Calculated properties

cleavage of the Si–O bond in the Ti silicate model cluster SiF<sub>3</sub>-OTi(OH)<sub>3</sub> by aqueous H<sub>3</sub>PO<sub>4</sub>, with 3 extra explicit water molecules and 1 M etchant, via an associative route | PBE0-D3(BJ)/SMD//B3LYP-D4 (remark: this method missed its lab check; the vibrations don't confirm a saddle; includes the metal's uptake of water; the metal may hold too few waters; forms with a further bridge, which can be much lower, were left out) | relative Gibbs energy of TS3 (Si-O scission, 25 °C, separated reactants = 0): 48.1 kJ/mol
wurtzite AlN (P63mc), P on N's site, net spin 1 μB at charge +1 and 0 μB at charge 0 | r2SCAN meta-GGA (remark: from an extrapolated curve; such barriers missed their lab check, and real ones can be far lower) | height of the crossing point above the initial-state minimum in the configuration coordinate diagram, hole capture at q = 0: 0.01 eV | Marcus hole-capture barrier, q = 0: 0.01 eV
amorphous In-Ga-Zn oxide (In:Ga:Zn = 10:1:1), In atom (neighbours O at 2.11, 2.17, 2.21 and 2.43 Å; H at 1.74 Å; nearest metal Ga at 3.09 Å; 1.74 Å from the defect) at an O vacancy with one H 2.5 Å away (charge -1; as H on metal; the missing O was bonded to 3 In and 1 Ga; the metals nearest to the vacant site are Ga at 1.6 Å, In at 2.1 Å, In at 2.2 Å, In at 2.4 Å and In at 3.6 Å) | LAK on r²SCAN geometries (remark: such values missed their lab check, which had only other elements; a learned potential made the glass; the structure isn't a minimum in HSE06; metals trap two of the electrons, and in HSE06 such forms are almost never as stable as charge +1) | indium-115 quadrupolar coupling C_Q: -384 MHz | quadrupolar asymmetry parameter η<sub>Q</sub>: 0.83
two-layer PtSSe on PtS<sub>2</sub> heterostructure in the AbC AcB stacking, with S-Pt-Se sequence from the bottom in the top layer, stacking sequence read from the bottom up, capital letters denote anions, lattice-matched by strain | r²SCAN+rVV10 (remark: not checked against measurements) | E<sub>VBM</sub> − E<sub>vac</sub> (top-side vacuum, k at 0.25 of Γ→K): -5.301 eV | layer-resolved VBM weight (layer 1, numbered bottom to top): 47 % | layer-resolved VBM weight (layer 2, numbered bottom to top): 53 % | E<sub>CBM</sub>(0.75 Γ→K) − E<sub>vac</sub> (top side): -4.213 eV | layer 1 contribution to the CBM (layers counted from the bottom): 12 % | layer 2 contribution to the CBM (layers counted from the bottom): 88 %
4H-SiC, interstitial Mo atom, 4H polytype, charge +2, spin 1, about Cs symmetry, nucleus: Si with 4 C at 1.88 to 1.89 Å, 3.66 Å from the atom with the most spin, mean of 2 alike | HSE06 hybrid DFT (remark: the ground state is unsure; the isotropic part lacks core polarization) | isotropic hyperfine constant a(²⁹Si): -4.80 MHz | anisotropic ²⁹Si hyperfine constant b (A∥ = a + 2b): -0.75 MHz
Cl out-diffusion at the Ti(0001) surface, Cl coverage 1.9 nm⁻², lowest-energy subsurface site (depth ≤ 2.15 Å) → lowest-energy adsorption site | RPBE + harmonic transition-state theory on rescaled rev-vdW-DF2 geometries and vibrations (remark: not checked against measurements; magnetic, but relaxed without spin) | log₁₀ rate constant (s⁻¹) at 200 °C: 11.8 | log₁₀ rate constant (s⁻¹) at 300 °C: 12.0 | log₁₀ rate constant (s⁻¹) at 400 °C: 12.2
thermal ALD of NiAl on Al-terminated NiAl(100) from Ni(iPr-dad)2, then AlH3(N(CH3)3), doses: 10 Pa for 2 s then 100 Pa for 10 s, with 5 s purges, iPr-dad: 1,4-diisopropyl-1,4-diazabutadiene | a mean-field microkinetic model on r²SCAN+rVV10//rev-vdW-DF2 (worse than guessing on published processes) (remark: this model missed its lab check; the model has no sink for the precursor's carbon, so any that stays limits growth; the cycles deposit an excess of the co-reactant's metal, with solid AlN favoured) | net growth per cycle (GPC) of Al at 300 °C: 230000 atoms/nm² | net growth per cycle (GPC) of Ni at 300 °C: 0.00 atoms/nm²
gaseous Ta(NtBu)(NEtMe), name: (tert-butylimido)(ethylmethylamido)tantalum | G0W0@ωB97X-D3(BJ)//ωB97X-D3(BJ) (remark: not checked against measurements) | IE of occupied level 1, numbered from the top with degenerate levels merged: 6.1 eV | IE of occupied level 2, numbered from the top with degenerate levels merged: 9.1 eV | IE of occupied level 3, numbered from the top with degenerate levels merged: 9.3 eV | IE of occupied level 4, numbered from the top with degenerate levels merged: 11.8 eV | IE of occupied level 5, numbered from the top with degenerate levels merged: 12.0 eV | IE of occupied level 6, numbered from the top with degenerate levels merged: 12.2 eV
bixbyite In<sub>2</sub>O<sub>3</sub> exposing an adsorbate-free (111) plane, surface In atom (bonded to 5 O, and to F of the adsorbate; 1.2 Å below the adsorbate-free surface's top heavy atom; one of 4 alike) beside reacted MoF6 (split into F5MoO (with O from the slab, on In) and F (on In)), adsorbed at an areal density of 0.56/nm² | r²SCAN ΔSCF on r²SCAN+rVV10 geometries (remark: its lab check passed, but had no case like this; its calibration, in a metal, may not carry over; other products may be lower) | E<sub>B</sub>(In 3d5/2) (adsorbate-free surface E<sub>vac</sub> = 0, calibrated to one experimental line): 449.57 eV
β-Si<sub>3</sub>N<sub>4</sub>(10-10) (4.5 NH<sub>2</sub>/nm², 4.5 NH/nm²), O atom (in O2; bonded to O, and to Si of the surface; accepting an H bond from N) of reacted O3 (split into H2NO (with NH2 from the slab, with no bond to the surface) and O2 (on Si)), adsorbed at an areal density of 0.76/nm² | r²SCAN ΔSCF on r²SCAN+rVV10 geometries (remark: its lab check passed, but had no case like this; other products may be lower; less sure, as electrons probably drifted into a level that the hole pulls down) | E<sub>B</sub>(O 1s) (adsorbate-free surface E<sub>vac</sub> = 0, calibrated to one experimental line): 536.86 eV
O interstitial in amorphous In-Ga-O (In:Ga = 1:1), site that relaxes to a peroxide ion in charge state 0, with one O bonded to Ga at 1.94 Å and In at 2.27 Å and the second O to two Ga at 1.89 and 2.07 Å, E<sub>F</sub> = E<sub>CBM</sub>, μ referenced to ½O<sub>2</sub> | HSE06 hybrid DFT (remark: a learned potential made the glass; not checked against measurements, and a related check on crystals missed; a single hole may be bound too weakly; one site in one model) | defect formation energy, q = -1: 0.69 eV
monoclinic HfO<sub>2</sub> (P2<sub>1</sub>/c), pair made of Ca substituting for Hf and Ti substituting for Hf, charge -1, spin 1/2, about C1 symmetry, nucleus: O with 1 Ti at 1.87 Å, 1 Hf at 2.12 Å and 1 Ca at 2.53 Å, 2.16 Å from the atom with the most spin | r²SCAN on HSE06 geometries (remark: this charge is never the stable one; in a test radical the isotropic part was over 25% off the all-electron value) | ¹⁷O isotropic hyperfine coupling constant: -68.0 MHz | anisotropic ¹⁷O hyperfine coupling constant b (A∥ = a + 2b): -61.7 MHz
Si–N bond cleavage in Si(NH<sub>2</sub>)<sub>3</sub>-NH<sub>2</sub> (silicon nitride cluster model) via acid hydrolysis with aqueous H<sub>3</sub>O⁺, with 4 extra explicit water molecules and 1 M etchant, via an associative route | PBE0-D3(BJ)/SMD//B3LYP-D4 (remark: this method missed its lab check; the change with temperature is unreliable; ωB97M-V's Si-N barriers are far below those from measured etch rates) | log10 of the reaction rate per bond in 1/s from the Eyring equation at 80 °C with 1 M etchant: 7.3 | log10 of the reaction rate per bond in 1/s from the Eyring equation at 160 °C with 1 M etchant: 8.7
TiCpCl3 adsorbed on Al-terminated γ-TiAl(110) precovered with 17.5 Al per nm², 1.37 nm² cell | RPBE//rev-vdW-DF2 (remark: the same calculation in rev-vdW-DF2 missed its lab check on clean surfaces; an adsorbed state may be short-lived; may include the slab's own magnetism; it binds differently on the clean surface) | change in E<sub>ads</sub> with respect to the pristine surface (positive = less strongly bound): 0.27 eV
AlCl adsorbed on Al/Cu-terminated η2-CuAl (001) (b < c < a axis convention) | rev-vdW-DF2 | d<sub>min</sub>(Al_ads-Al_surf): 2.56 Å | nearest-neighbour Al_ads–Cu_surf distance: 2.81 Å | nearest-neighbour Cl_ads–Al_surf distance: 2.38 Å | Al–Cl bond length in the adsorbate: 2.36 Å
cubic ordered AlSb<sub>0.75</sub>As<sub>0.25</sub> (P-43m), S substituting for As, alloy with an ordered atomic arrangement | HSE06 + a hydrogenic model with r²SCAN's band mass (remark: spin-orbit coupling matters here, and is left out; this method missed its lab check) | (+/0) thermodynamic transition level above the valence band edge: 1.40 eV | (+/0) thermodynamic transition level below the conduction band edge: 0.02 eV